First-principles data

crystal	symmetry	functional	result
triclinic Fe3Co3Li4Sb2O16	P1	r2SCAN+U+rVV10	incompressibility 153 GPa
cubic Sr3SbBr3	Pm-3m	Boltzmann equation in r2SCAN+rVV10	proportion of κ_L due to wave-like phonon tunnelling at room temperature (Boltzmann equation, r2SCAN) 7.42 %; r2SCAN Boltzmann-transport lattice thermal conductivity anisotropy (highest/lowest direction) at room temperature 1.00; κ_lat along the lowest-conductivity axis (T = 300 K, BTE, r²SCAN) 1.99 W m-1 K-1; mean relative spectral width of the phonon modes at room temperature from Boltzmann transport theory at the r²SCAN level 3.65 %; average lattice thermal conductivity at room temperature from the Boltzmann transport equation with r2SCAN 1.99 W m-1 K-1
(100) tetragonal Ag2BaSiS4 surface	I-42m	r2SCAN+rVV10	specific surface energy 0.52 J m⁻²
tetragonal Zn5Sr2Si3	P4mm	r2SCAN	V/N 19.1 Å3/atom
monoclinic Ir2La5O12	C2/m	r2SCAN	net magnetic moment μ 0.00 μB/atom
rhombohedral Pt2ThLi2	R-3m	HSE06, intrinsic part, bands filled at 300 K	spin-Hall conductivity (SHC) at the HSE06 level 745 ħ/e S/cm; unconventional spin Hall conductivity (HSE06, spin polarisation along the spin flow) 362 ħ/e S/cm
orthorhombic Fe7Ge4	Cmcm	r2SCAN+DMFT at 600 K with a fixed double counting, paramagnetic, with an assumed rate for phonons	ρ(T = 600 K) calculated within DMFT 153 μΩ cm; paramagnetic DMFT Seebeck coefficient at 600 K 15 uV/K
triclinic Zr3HfO	P-1	r2SCAN	net magnetic moment μ 0.00 μB/atom